Simulation summary

| formula | system | method | remark | total spin magnetic moment of the cell [μB] | maximum atom-resolved spin moment [μB] |
|---|---|---|---|---|---|
| B3 TiC | carbon-site nitrogen, N doping level: 25% | SCAN | doubtful | 0.000 | 0.000 |